Simulation summary

InGaS2 (R3m), +0.5% uniaxial strain along [0001] by PET-OMat-S+D3(BJ) (machine-learned potential) -> volume 23.8 Å³/atom
Fe2NiSn (F-43m, cubic) by PET-OMat-S (machine-learned potential) -> volume 13.6 Å³/atom